First-principles data

C9H11N3O2 (space group P-1) | r2SCAN+rVV10 | m$_{e}$* (28° from a*) 8.2 m_0 | electron effective mass at 12° from [110] 18 m_0
K$_{2}$CdZrSe$_{4}$ (space group P2/m) | r2SCAN+rVV10 | electron effective mass along [010] 0.25 m_0 | m$_{e}$* along [101] 1.1 m_0 | electron effective mass at 6° from [10$\bar{1}$] 17 m_0